Calculated properties

Compound	System	Functional	Remark	Ru 3d5/2 binding energy (referenced to the Fermi level, calibrated to one measured line) [eV]	ΔEB(Ru 3d5/2) relative to the substrate line [eV]
adsorbate-free Ru(0001)	surface Ru atom (bonded to 9 Ru, and to C and W of the adsorbate; level with the adsorbate-free surface's top heavy atom; one of 2 alike) beside reacted W(CO)6 (split into C5O5W (on Ru) and CO (on Ru)), surface concentration Γ = 0.99 nm⁻²	RPBE ΔSCF on r2SCAN+rVV10 geometries	its lab check passed, but had no case like this; other products may be lower	279.73	-0.27